First-principles data

[r²SCAN+rVV10] diamond(111) with one H on each top C atom, etch step (*C)3CH + HF(g) → (*C)2CHF + *CH (HF breaking the C-C back bond), 0.88 nm² supercell: final-state length of the newly formed C–F bond = 1.43 angstrom, final-state length of the newly formed C–H bond = 1.03 angstrom
[r²SCAN ΔSCF on HSE06 geometries] amorphous Al2O3 on β-Ga2O3(-201), O atom (bonded to 2 Al at 1.76 to 1.78 Å with an angle of 127°; 4.8 Å from the defect's centre; 1.0 Å into the amorphous Al2O3 from the interface) at an O vacancy (charge 0; 1.0 Å into the amorphous Al2O3 from the interface) in a stack (remark: atoms' shifts narrowly missed their lab check; one small model of the interface; the glass has partly ordered): O 1s binding energy shift with respect to the same atom without the defect = 0.04 eV
[PBEsol on HSE06 geometries] α-Al2O3 (R-3c), F on O's site next to Ga on Al's site, charge 0, spin 1/2, about C1 symmetry (remark: this charge is never the stable one): integrated spin density summed over all Al sites = 0.04 electrons, integrated spin density summed over all F sites = 0.11 electrons, integrated spin density summed over all Ga sites = 0.43 electrons, integrated spin density summed over all O sites = 0.42 electrons
[rev-vdW-DF2] Al(Me-amd)Cl adsorbed on Al-terminated NiAl(100), Me-amd: N,N'-dimethylacetamidinate (remark: this method missed its lab check): ΔE_form, energy zero set by solid Al and CH4, NH3, HCl and H2 gases = -0.60 eV